compound & space group & case & method & remark & result \\
\hline
wurtzite ZnO & - & complex formed by an Ag atom occupying a Zn lattice site and a vacant O site, spin magnetic moments of 1 and 0 μB in charge states 0 and -1, respectively & DD-r2SCAN & one charge is never the lowest (negative U); such values missed their lab check & relaxation energy in charge state 0, from the equilibrium geometry of charge state -1 0.82 eV; HR factor, q = 0, starting at the q = -1 geometry 37; accepting-mode phonon energy ħΩ for charge state 0, along the 0/-1 configuration coordinate 18 meV; relaxation energy in charge state -1, from the equilibrium geometry of charge state 0 0.88 eV; HR factor, q = -1, starting at the q = 0 geometry 33; accepting-mode phonon energy ħΩ for charge state -1, along the 0/-1 configuration coordinate 23 meV \\
second activated complex formed as HF splits the indium–phosphorus bond of In(OH)2(H2O)-PH2 (a cluster mimicking InP) in aqueous solution & - & 1 further explicit water, etchant at 1 mol/L, a path on which the metal first binds the new group; at this point: In-F forms & B3LYP-D4/C-PCM & - & In-P bond distance (bond to the leaving group) 2.568 Å; imag. freq. (abs. value) 91 1/cm; forming In–F bond distance 2.689 Å; bond angle between the attacking and departing groups 66 deg \\
glassy Zr2Al2O7 & - & one Ar atom & transition-state theory on PBE0-D3(BJ) on r2SCAN+rVV10 geometries & not checked against measurements; a learned potential made the glass; uncertain by an order of magnitude or more; a real film may be far more permeable; in some cells a lower path may be missing, or one of the path's saddles is unconfirmed, so the barrier may be too low & log10 permeability in mol/(m s Pa) at 25 °C (dilute-gas limit, median of 5 cells) -106.3; log10 permeability in mol/(m s Pa) at 200 °C (dilute-gas limit, median of 5 cells) -72.4; log10 permeability in mol/(m s Pa) at 400 °C (dilute-gas limit, median of 5 cells) -55.2 \\
amorphous In-Ga oxide (In:Ga = 1:2) & - & O atom (bonded to 2 In and 2 Ga; 3.83 Å from the defect) at an O vacancy (charge 0; the missing O was bonded to 3 In and 1 Ga; nearest metals Ga at 1.8 Å, In at 2.0 Å, In at 2.0 Å, In at 2.8 Å and In at 3.6 Å) & LAK on r2SCAN geometries & such values missed their lab check; a learned potential made the glass & ¹⁷O quadrupolar coupling constant C_Q 3.63 MHz \\
monoclinic ZrO2 & P21/c & Cr on Zr's site, charge 0, spin 1, about C1 symmetry & DD-PBE0 on HSE06 geometries & - & total net spin on chromium atoms 2.04 electrons; total net spin on oxygen atoms -0.07 electrons; total net spin on zirconium atoms 0.03 electrons \\
the reaction (EtCp)* → cyclo[C(CH2CH2)CHCHCHCH]* + H* on Al/Ru-terminated RuAl(110) & - & - & RPBE//rev-vdW-DF2 & - & activation energy (E_a) relative to the adsorbed reactant state 0.68 eV \\
a free-standing (010) film of 2 cation layers cut from polar orthorhombic (Pca21) Hf0.5Zr0.5O2 & - & polar axis c, Hf and Zr in alternate planes, bare & HSE06 on r2SCAN+rVV10 geometries & not checked against measurements; it may have no barrier to the lower form; only metastable; the k-mesh can miss a band edge & electron affinity E_vac − E_C (avg. of both sides) 2.91 eV \\
bixbyite In2O3 & Ia-3 & Mo on In's site next to N on O's site, charge +1, spin 1/2, on the In site with 6 O at a mean 2.19 Å, about C1 symmetry, nucleus: In with 6 O at 2.17 to 2.25 Å, 3.44 Å from the atom with the most spin & PBEsol on HSE06 geometries & not a gapped ground state in this method; the isotropic part lacks core polarization & ¹¹⁵In isotropic hyperfine constant 77.0 MHz; anisotropic ¹¹⁵In hyperfine interaction constant b (A∥ = a + 2b) 0.74 MHz \\
a shorted capacitor of wurtzite AlN (0001) on Pt(111) and under Ti-ended TiN(111) & - & 8 cation planes thick, fcc Pt and rock-salt TiN strained to fit the film, abrupt single-domain model, polarized away from the top interface, at the interface that the polarization points away from & r2SCAN+rVV10 & not checked against measurements & surface density of contacts between the film's N and the electrode's Ti 12.0 per nm²; minimum N(film)–Ti(electrode) interatomic distance d_min 2.03 Å; average length of interfacial contacts between N atoms of the film and Ti atoms of the electrode 2.03 Å; surface density of contacts between the film's Al and the electrode's Ti 36.0 per nm²; minimum Al(film)–Ti(electrode) interatomic distance d_min 3.17 Å; average length of interfacial contacts between Al atoms of the film and Ti atoms of the electrode 3.17 Å \\
C & Fd-3m & B on C's site next to B on C's site, charge -1, spin 1/2, about D3d symmetry, nucleus: C with 4 C at 1.53 to 1.55 Å, 2.54 Å from the atom with the most spin, mean of 12 alike & HSE06 hybrid DFT & - & A_iso(¹³C) -0.07 MHz; axial component b of the carbon-13 hyperfine tensor (A∥ = a + 2b) 0.60 MHz; spin-up minus spin-down electron count in the atom's Voronoi cell 0.002 electrons; integrated p spin density inside the atomic PAW sphere 0.002 electrons \\
short-circuited Ta(110)/Pca2_1-HfO2(001)/Ta(110) heterostructure & - & abrupt single-domain model, 8 cation planes across the film, bcc Ta lattice-matched to the film by strain, cubic fluorite as the polarization reference & LDA on r2SCAN+rVV10 geometries & not checked against measurements & internal electric field along the film normal (positive along the polarization) 3.8 MV/cm \\
Mo & Im-3m & ordered substitutional alloy with Li occupying 1/16 of the Mo sites, neutral Mo15Li supercell, space group Pm-3m & RPBE & - & average lattice parameter a referred to the host unit cell 3.164 Å \\
oxidative reaction of CH3C(O)OOH with the Si–Si linkage of the silicon model cluster SiF3–Si(OH)3 in aqueous medium & - & 1 M etchant, +3 explicit H2O, multi-step oxidation & ωB97M-V/C-PCM//B3LYP-D4 & this method missed its lab check & Gibbs free energy of the reactant complex relative to the separated reactants at 25 °C 9.4 kJ mol⁻¹; ΔG at 25 °C from the separated reactants to the first transition state (Si–O bond formation with hydrogen transfer) 33.7 kJ mol⁻¹; G_rel of the intermediate (adduct, 25 °C, separated reactants as reference) 20.1 kJ mol⁻¹; ΔG(25 °C) for separated reactants → TS2 (Si–Si and O–O cleavage with Si–O formation and H transfer) 44.5 kJ mol⁻¹; ΔG_PC relative to isolated reactants (T = 25 °C) -570.2 kJ mol⁻¹ \\
MoP & P-6m2 & Zn on Mo's site & RPBE on r2SCAN geometries & not checked against measurements & heat of solution of zinc (references: bulk Zn and bulk Mo) 2.73 eV \\
OH⁻-mediated Si–O bond scission in the SiO2 model cluster SiF3-OSiH3 in water & - & 6 extra explicit H2O, [etchant] = 1 M, associative pathway & r2SCAN-D4/SMD//B3LYP-D4 & this method missed its lab check; no saddle was found, so a constrained structure stands in for it & ΔG at 25 °C from the separated reactants to the first transition state (Si–O bond formation with hydrogen transfer) 27.1 kJ mol⁻¹ \\
capacitor at V = 0 (film: wurtzite Al0.67Sc0.33N (0001), both electrodes: TiN (111) with Ti termination) & - & 8 cation planes thick, ordered alloy with zigzag chains of the rarer cation, rock-salt TiN strained to fit the film, abrupt single-domain model, with Al in place of all the outermost cations at its top interface, at the bottom electrode & RPBE on r2SCAN+rVV10 geometries & the same calculation in r2SCAN+rVV10 missed its lab check; the electrode is strained by up to 5.6%; includes any change in the interface's bonding & electron barrier change ΔΦ_n upon polarization switching (away from the electrode minus toward it) -1.15 eV \\
borophosphosilicate glass (BPSG) with 3 B and 2 P atoms per 14 Si atoms (Si28B6P4O75 cell) & - & reaction P-O + HCl → P-Cl + H-O of one molecule with one P-O bond, one 1.57 Å P–O bond chosen for a low transition state, attacked P bonded to 4 O, leaving O bonded to 1 P and 1 Si at 151° to the bond, with the molecule alongside before reaction & r2SCAN+rVV10 & the glass is a bond-switching model & P–O distance (attacked atom to leaving atom) 1.55 Å; distance between the attacked P and the Cl of the molecule 3.61 Å; interatomic distance between the reacting molecule's Cl and the migrating H 1.34 Å; leaving O–transferred H separation 3.86 Å \\
bare InAs(110) surface & - & etch step *InF2 + F2(g) → *InF2-F + F (on 1 As and 1 In) (F2 splitting its F-F bond; once the site has reacted with 2 F2), periodic surface cell, 1.57 nm² in area & rev-vdW-DF2//r2SCAN+rVV10 & not checked against measurements & E_ads of the reactant prior to reaction (more negative = stronger binding) -0.17 eV; reaction energy from the separated reactants to the product -5.14 eV \\
Ga on Ta's site in amorphous TaC & - & mean over sites & r2SCAN meta-GGA & not checked against measurements; a learned potential made the glass; some hops differ from the host atom's; some hops don't start from their lowest state; sites were chosen for an easy hop of the host's atom & vacancy binding energy, E_b, with a neighbouring Ta vacancy (positive if attractive) 0.71 eV \\
gaseous GaCl2(NiPr2)⁻ & - & doublet, anion of: dichloro(diisopropylamido)gallium & ωB97X-D3(BJ) & - & Ga partial atomic charge (Hirshfeld) 0.18 e; net charge on each Cl atom from Hirshfeld population analysis -0.39 e; HPA charge on N(iPr)₂ -0.43 e; Hirshfeld spin population ρ_spin(Ga) 0.65; Hirshfeld spin population per Cl atom 0.10; NiPr2 ligand Hirshfeld spin population 0.16 \\
the reaction SiH3CH3* → SiH2CH3* + H* on Co/Si-terminated CoSi(100) precovered with 13.7 Si per nm² & - & 1.17 nm² cell & RPBE//rev-vdW-DF2 & it binds differently on the clean surface & transition-state energy relative to that on the clean surface, both referenced to the gas phase 1.23 eV \\
Ir(111) with fcc-site O at one-quarter-monolayer coverage in a (2×2) arrangement & - & band of the symmetric C-H stretch of CH3 bonded to Pt (3 modes per cell) at the reacting site after the step Pt(MeCp)Me3 → C9H15Pt* + H* (Pt(MeCp)Me3 dissociates at a C-H bond of the ring's methyl), computational cell 1.0 nm² in area & r2SCAN+rVV10 & the product may have lower forms & mean internuclear distance r of the bonds taking part in the stretch 1.092 Å; Cartesian interatomic force constant along the bond 30.5 eV/Å² \\
HfN & Fm-3m & C trapped at a vacancy of N, C next to 6 Hf, including the vacancy's formation, C taken from CH4 with release of H2, removed N referred to the pure element & r2SCAN meta-GGA & not checked against measurements & solution energy E_sol excluding zero-point energy 2.38 eV; heat of solution with zero-point correction 1.83 eV \\
zinc-blende InP & F-43m & Be on In's site, charge -1, atom: In with 4 P at 2.56 to 2.58 Å, 4.1 Å from the defect & r2SCAN meta-GGA & - & ground-state q_Bader(In) 0.81 e; shift in the QTAIM atomic charge of In from its value in the defect-free crystal -0.01 e \\
the aqueous cleavage of the Si-Si bond of Si(SiH3)2(OH)-SiH3 (a cluster model of silicon) by OH⁻ & - & 2 further explicit waters, etchant at 1 mol/L, associative path & ωB97M-V/SMD//B3LYP-D4 & this method missed its lab check & ΔG_PC relative to isolated reactants (T = 25 °C) -107.3 kJ mol⁻¹ \\
amorphous In-Ga-Zn oxide (In:Ga:Zn = 3:2:1) & - & Ga atom (bonded to 4 O; to 5 O without the defect; 2.57 Å from the defect) at an O vacancy (charge 0; the missing O was bonded to 1 In and 2 Ga; nearest metals In at 1.7 Å, Ga at 1.8 Å, Ga at 2.6 Å, Ga at 3.1 Å and In at 3.8 Å) & r2SCAN meta-GGA & such values missed their lab check; a learned potential made the glass & ⁷¹Ga quadrupolar coupling constant C_Q 28.8 MHz; EFG asymmetry parameter η 0.25 \\
gas-phase ligand exchange Sc(Me-amd)Cp2 + AlCl3 → ScCp2Cl + Al(Me-amd)Cl2 & - & Me-amd: N,N'-dimethylacetamidinate & ωB97X-D3(BJ) & - & new Sc–Cl bond length in the first product 2.37 Å; first-product Mayer bond order for the newly created Sc–Cl bond 1.00; Hirshfeld atomic charge of scandium in product 1 0.44 e; interatomic distance R(Al-N) of the newly created bond in the second product 1.90 Å; Mayer's bond order for the new aluminum-nitrogen bond in the second-listed product 1.46; Hirshfeld charge at the Al center of the second product 0.46 e \\
bare TiN(100) & - & surface Ti atom (bonded to 5 N, and to N of the adsorbate; 0.2 Å above the adsorbate-free surface's top heavy atom) beside the adsorbed product of the step SiH3(NiPr2) → SiH3* + NiPr2*, coverage 0.86 per nm² & r2SCAN ΔSCF on r2SCAN+rVV10 geometries & its lab check passed, but had no case like this; the product may have lower forms & Ti 2p3/2 CLS relative to the substrate component 0.60 eV; ΔBE_initial(Ti 2p3/2) vs. substrate peak 0.56 eV; Ti 2p3/2 XPS shift due to final-state effects, measured from the substrate's own peak 0.04 eV \\
clean (2 × 1) Ge(001) surface & - & band of the Ge-H stretch of GeH bonded to three Ge (one mode per cell) at the reacting site after the step SiH3CH3(g) → SiH2CH3* + H* (at the two atoms of one dimer (bare Ge and bare Ge)), computational cell 2.6 nm² in area & rev-vdW-DF2 & not checked against measurements; the product may have lower forms & absolute IR intensity A per cell (E-field perpendicular to the surface) 22 km/mol \\
V_O in a-In-Ga-Mg-O (In:Ga:Mg = 1:1:1) & - & 4-site average, local environment of the O site: 1 In, 2 Ga, 1 Mg & HSE06 hybrid DFT & a learned potential made the glass; not checked against measurements; the RPA puts such levels lower in energy; at some sites another trap is over 1 eV lower & (2+/0) defect level below the bottom of the conduction band 0.25 eV; CTL (+2/0) depth from the CBM, including any downhill hop at each charge 0.04 eV; E_CBM − E(+2/0) with both charge states at the same site 0.25 eV \\
3-atom Sb nanocluster on Ru(0001) with O occupying 25% of the hcp hollows in a (2×2) superstructure & - & no chemical reaction with the support & DFT (PBEsol) & the same calculation in r2SCAN+rVV10 missed its lab check & E(heaped or upright) − E(flat-lying) 2.59 eV \\
•N=Si2 center near the interface of Si2N2O on Si(001) & - & 0.9 Å into the amorphous Si2N2O from interface 1, total charge +1, reaction: N-H → bare N + H in a nearby bond & HSE06 hybrid DFT & one path at one site in one model; an end point may not be fully relaxed; not checked against measurements & relative energy of the transition state, referenced to the neutral passivated site and a Si VBM hole 2.55 eV \\